First-principles data

r2SCAN gives Ca4AgSi4 (Immm, orthorhombic) a largest atomic moment of 0.03 μB, a magnetisation of 0.02 T and a size of the spin polarisation at Fermi level of 11 %.